First-principles data

- wurtzite ZnO containing 8.33 at.% beryllium relative to total cations, (0001) film, biaxial strain ε = -1%, one Zn₄₄Be₄O₄₈ quasirandom cell, no domain walls: r2SCAN (remark: not checked against measurements) elastic stiffness C11 223 GPa, elastic stiffness C12 133 GPa, elastic stiffness C13 117 GPa, elastic stiffness C33 252 GPa, elastic stiffness C44 40 GPa
- amorphous oxide with a metal composition of In:Ga:Zn = 10:1:1, O atom (neighbours Ga at 1.85 Å (which has 4 O), Zn at 2.17 Å (5 O), In at 2.18 Å (5 O); H at 2.24 Å; 2.24 Å from the defect) at interstitial H (charge 0; as H on metal; nearest metals Zn at 1.8 Å, In at 2.4 Å, Ga at 2.7 Å, In at 3.0 Å and Ga at 3.1 Å): HSE06 on r2SCAN geometries (remark: a learned potential made the glass; this form is never the stable one in HSE06) ¹⁷O isotropic hyperfine coupling constant -45.0 MHz, principal ¹⁷O HFCC (smallest in magnitude) -15.0 MHz, ¹⁷O HFC tensor principal value of intermediate magnitude -15.0 MHz, oxygen-17 principal hyperfine parameter A of largest magnitude -105 MHz
- amorphous InGaO_x (In/Ga = 3/1), In atom (neighbours O at 2.19, 2.21, 2.21, 2.22 and 2.23 Å; H at 1.78 Å; nearest metal In at 3.11 Å; 1.78 Å from the defect) at an O vacancy holding one H (charge -1; as H on metal; the missing O was bonded to 3 In and 1 Ga; nearest metals Ga at 1.3 Å, In at 1.7 Å, In at 2.6 Å, In at 2.6 Å and In at 3.7 Å): r2SCAN ΔSCF (remark: not checked against measurements; a learned potential made the glass; metals trap two of the electrons, and in HSE06 such forms are almost never as stable as charge +1; without the cell's charged background, about 0.2 eV higher per unit of positive charge) In 3d XPS binding energy shift vs. the mean over In atoms in the defect-free film -0.03 eV
- amorphous MoO3 with 4.1 OH per nm² (a model of molybdenum's native oxide), reaction Mo(NtBu)2(NMe2)2 → Mo(NtBu)2(NMe2)* + NMe2* (Mo(NtBu)2(NMe2)2 = bis(tert-butylimido)bis(dimethylamido)molybdenum), 1.46 nm² cell, gas at 10 Pa: transition-state theory on optB88-vdW//r2SCAN+rVV10 (remark: r2SCAN+rVV10 missed its lab check on sticking probabilities; an electron probably moves on adsorption; from a constrained structure, not a true saddle; its electronic state is in doubt; one patch of a glass that a learned potential made; the adsorbed molecule is an ion; with estimated vibrations) log10(k/s⁻¹) from the adsorbed state at 250 °C 1.7
- clean W(110), reaction HfCp2Me2 → Hf(C5H5)2Me* + Me* (HfCp2Me2 = bis(cyclopentadienyl)dimethylhafnium) at a full inhibitor layer of trimethoxy(propyl)silane (bound by Si(nPr)(OMe)3 → SiC5H13O2* + CH2O* + ½ H2; 2.0 per nm²), 1.48 nm² supercell, gas pressure 10 Pa: transition-state theory on optB88-vdW//r2SCAN+rVV10 (remark: not checked against measurements; a product has no bond to the surface, and might desorb; an unconfirmed saddle; the inhibitors move aside, over an unknown barrier; the product can fall back, so it assumes a further step that takes 1 s; with estimated vibrations) lg(r_net / s⁻¹) per site, competing pathways excluded, T = 150 °C -13.0, lg(r_net / s⁻¹) per site, competing pathways excluded, T = 250 °C -13.7, lg(r_net / s⁻¹) per site, competing pathways excluded, T = 350 °C -14.1
- amorphous Si3N4 with 4.3 NH2 and 4.3 NH per nm², reaction Ru(chd)(CO)3 → RuC9H8O3(NH2)* (in which the surface's Si-N bond parts, with what it took from the surface in brackets; Ru(chd)(CO)3 = tricarbonyl(1,3-cyclohexadiene)ruthenium), 1.16 nm² cell: r2SCAN+rVV10 (remark: one patch of a glass that a learned potential made; the slab has a lower form) Bader charge on the reacting Si atom in the transition state 3.19 e, Bader charge on the reacting N atom in the transition state -1.26 e, Bader charge on the reacting C atom in the transition state 0.97 e, Bader charge on the reacting O atom in the transition state -1.27 e
- pristine (100) surface of TiN, reaction RuO4 → RuO3* + O* at a full inhibitor layer of N,N-dimethylaniline (bound by PhNMe2 → C8H10N* + ½ H2; 2.2 per nm²), 1.78 nm² supercell, gas pressure 10 Pa: transition-state theory on rev-vdW-DF2//r2SCAN+rVV10 (remark: not checked against measurements; an unconfirmed saddle; its electronic state is in doubt; with estimated vibrations) lg(r_net / s⁻¹) per site, competing pathways excluded, T = 150 °C 4.3, lg(r_net / s⁻¹) per site, competing pathways excluded, T = 250 °C 4.3, lg(r_net / s⁻¹) per site, competing pathways excluded, T = 350 °C 4.2
- AlN (aluminum nitride), Hᵢ, charge -1, C3v symmetry, local vibrational mode: the 2nd highest of 2: HSE06 at r2SCAN's lattice vibrational frequency in the harmonic approximation 1373 cm-1
- Si₂N₂O/Si(001) interface with a nearby nitrogen vacancy, z = 0.7 Å into a-Si₂N₂O (z = 0 at interface 2), bonding neighbors: 3 Si: TASK (remark: one site in one model; a metastable level in HSE06; the defect moves or rebonds away from this site; the same calculation in HSE06 missed its lab check) (0/-1) charge transition level above the Si VBM 0.85 eV
- amorphous SiO₂ with 4.1 OH/nm², band of the bend of OH bonded to Si (mixed with the Si-O stretch of OH bonded to Si; motion of the slab's own bonds; the 3rd highest in wavenumber of 3 such; one mode per cell) at the reacting site after the step O-H* + SiH3(NiPr2) → O-SiH3* + HNiPr2, supercell cross-section 1.5 nm²: PBEsol (remark: such values missed their lab check in r2SCAN+rVV10; one small patch, and a learned potential made the glass; the product may have lower forms; less sure, as it couples to atoms that were held) vibrational frequency in the harmonic approximation 861 cm-1
- amorphous phase of InGaZnO₄ (3 K/ps quench), O atom (bonded to 1 In and 2 Zn; 3.01 Å from the defect) at an O vacancy (charge 0; the missing O was bonded to 1 Ga and 2 Zn; nearest metals Zn at 1.5 Å, Ga at 1.7 Å, Zn at 1.9 Å, Zn at 3.2 Å and Zn at 3.5 Å): r2SCAN (remark: not checked against measurements; a learned potential made the glass; with the core hole its sign may differ) ΔE_B(O 1s, initial state) with respect to the pristine-film O average 0.11 eV, initial-state chemical shift of the O 1s XPS binding energy from the same atom's defect-free value 0.27 eV
- aqueous cleavage of the B-N bond of B(OH)2-NHBH2 (a cluster model of boron nitride) by HF with H3O⁺, reactants plus 3 explicit H2O, preformed etchant complex conc. 1 M, associative mechanism: r2SCAN-D4/SMD//B3LYP-D4 (remark: this method missed its lab check) ΔG‡ of TS4 measured from the separated reactants at 25 °C (B–N scission and H transfer) 34.3 kJ mol⁻¹, ΔG(separated reactants → product complex) at 25 °C -6.0 kJ mol⁻¹
- O vacancy near the interface of SiO2 on Si(001) under 1.5% biaxial tension, z = 2.7 Å into a-SiO₂ (z = 0 at interface 1), bonding neighbors: 2 Si: HSE06 (remark: one site in one model) net spin magnetic moment in charge state 0 0.00 Bohr magnetons, smallest Si-Si interatomic distance across the vacant site (charge state 0) 2.42 Å
- polar orthorhombic ZrO₂ whose cation sites are 6.25% Al and 6.25% Gd, with 3.12% of the O sites vacant to compensate, zero stress, single Zr₂₈Al₂Gd₂O₆₂ SQS, single domain, axis 1 ∥ long axis, axis 3 ∥ P (fluorite reference): r2SCAN (remark: not checked against measurements; a more distorted form of the stress-free polar phase is lower) elastic stiffness C11 278 GPa, elastic stiffness C22 354 GPa, elastic stiffness C33 339 GPa, elastic stiffness C23 119 GPa, elastic stiffness C13 90 GPa, elastic stiffness C12 118 GPa
- bare Mo(110), reaction HfCp(OMe)3 → C8H13HfO3* + H* (by C-H scission; HfCp(OMe)3 = (cyclopentadienyl)trimethoxohafnium), 1.12 nm² cell, gas at 10 Pa: transition-state theory on rev-vdW-DF2//r2SCAN+rVV10 (remark: this method missed its lab check on sticking probabilities) lg(r_net / s⁻¹) per site, competing pathways excluded, T = 150 °C 4.1, lg(r_net / s⁻¹) per site, competing pathways excluded, T = 250 °C 4.1, lg(r_net / s⁻¹) per site, competing pathways excluded, T = 350 °C 4.1, lg(r_net / s⁻¹) per site, competing pathways excluded, T = 450 °C 4.0
- CoCl_ads + H_ads -> Co_ads + HCl_ads on CoSi₂(111) (Si-terminated): harmonic transition-state theory on optB88-vdW//rev-vdW-DF2 (remark: the same calculation in rev-vdW-DF2 missed its lab check on barriers) log10(k_f/s⁻¹) at 200 °C, per site at unit coverages 0.4, log10(k_f/s⁻¹) at 300 °C, per site at unit coverages 2.8, log10(k_f/s⁻¹) at 400 °C, per site at unit coverages 4.4, log10 of the backward rate constant in site⁻¹ s⁻¹ at 300 °C and unit coverages 10.4
- polar orthorhombic (Pca21) ZrO2 with Mg on 3.12% of the cation sites and compensating vacancies on 1.56% of the O sites, (001) film at 0% biaxial strain, one quasi-random Zr31MgO63 cell, single domain, axis 1 the long one and 3 along the polarization as counted from fluorite: r2SCAN+rVV10 clamped-ion piezoelectric coefficient e33 0.62 C m⁻², piezoelectric tensor component e33, internal-displacement contribution -2.09 C m⁻², clamped-ion elastic constant C33 418 GPa
- Hdmpd adsorbed on Ru(0001), Hdmpd: 2,4-dimethyl-1,3-pentadiene: rev-vdW-DF2 (remark: this method missed its lab check on binding energies) harmonic-oscillator adsorption free energy at 10 Pa, 200 °C -1.12 eV, harmonic-oscillator adsorption free energy at 10 Pa, 300 °C -0.80 eV, harmonic-oscillator adsorption free energy at 10 Pa, 400 °C -0.50 eV
- monoclinic As2Se3 in P21/c, interstitial O: r2SCAN+rVV10 with HSE06 band edges (remark: a lower state may be missing) (0/−2) CTL above the VBM 1.39 eV, (0/−2) CTL below the CBM 0.61 eV
- H-Ge(111) surface with each top Ge atom singly terminated, etch step (*Ge)GeHCl2 + HF(g) → *GeH + GeHCl2F(g) (HF breaking the last Ge-Ge back bond), supercell cross-section 1.25 nm²: HSE06-D3(BJ)//r2SCAN+rVV10 (remark: r2SCAN+rVV10 missed its lab check on barriers) E_a (from the adsorbed state) 2.22 eV, transition-state energy relative to the separated reactants 1.98 eV, activation energy of the reverse reaction starting from the adsorbed products 1.81 eV
- alpha-Al₂O₃, N_O–N_O pair, charge +1, spin 1/2, about C1 symmetry, nucleus: O with 4 Al at 1.85 to 2.00 Å, 2.68 Å from the atom with the most spin: HSE06 p-orbital spin population in the atom's PAW sphere 0.019 electrons
- the gas-phase dissociative electron attachment e⁻ + SnCl4(PH3) → SnCl3(PH3)⁻ (as loosely held pieces) + Cl: ωB97M-V//ωB97X-D3(BJ) (remark: not checked against measurements) thermochemical threshold E_th(0 K) -0.65 eV
- the gas-phase dissociative electron attachment e⁻ + AsMe2(NHMe) → AsMe(NHMe)⁻ + CH3: B2GP-PLYP-D3(BJ)//ωB97X-D3(BJ) (remark: not checked against measurements) thermochemical threshold E_th(0 K) 1.97 eV
- clean C54-TiSi₂(001) surface, tricarbonyl(trimethylenemethane)ruthenium adsorbed on a full inhibitor layer of trimethoxy(propyl)silane (bound by Si(nPr)(OMe)3 → SiC5H13O2* + CH3O*; 1.3 per nm²), 1.57 nm² supercell, gas pressure 10 Pa: transition-state theory on optB88-vdW//r2SCAN+rVV10 (remark: not checked against measurements; the slab has a lower form; with estimated vibrations) log10(θ) at adsorption-desorption equilibrium for the intact molecule, 250 °C, reactions ignored -6.9